DFT results

With r²SCAN, we obtain for Sr2Pd4GeBi3 (P-4m2) an ε2^inter(0.5 eV) of 75, an ε2^inter(0.75 eV) of 45, an ε2^inter(1 eV) of 24, an ε2^inter(1.25 eV) of 20, an ε2^inter(1.5 eV) of 15 and an ε2^inter(2 eV) of 6.7. With r²SCAN, we obtain for Pr2BiO2 (I4/mmm) an ε2^inter(3 eV) of 1.8 and an ε2^inter(5 eV) of 9.4. Calculations on Ta3Mo5 (Immm) with r²SCAN yield an ε2^inter(3 eV) of 20 and an ε2^inter(5 eV) of 19. With r²SCAN, we obtain for Y2AlSn2 (P4/mbm) an ε2^inter(0.5 eV) of 48, an ε2^inter(0.75 eV) of 34, an ε2^inter(1 eV) of 23, an ε2^inter(1.25 eV) of 21, an ε2^inter(1.5 eV) of 30 and an ε2^inter(2 eV) of 25. Calculations on La2Cu4AuSn3 (P-4m2) with r²SCAN yield an ε2^inter(0.5 eV) of 56, an ε2^inter(0.75 eV) of 45, an ε2^inter(1 eV) of 32, an ε2^inter(1.25 eV) of 23, an ε2^inter(1.5 eV) of 19 and an ε2^inter(2 eV) of 16. With r²SCAN, we obtain for TaMnFe2C (P4/mmm) an ε2^inter(3 eV) of 25 and an ε2^inter(5 eV) of 11. Calculations on Y2Ir5InSi2 (P4/mbm) with r²SCAN yield an ε2^inter(3 eV) of 11 and an ε2^inter(5 eV) of 9.2. Calculations on Ru2B3 (P6_3/mmc) with r²SCAN yield an ε2^inter(3 eV) of 19 and an ε2^inter(5 eV) of 11.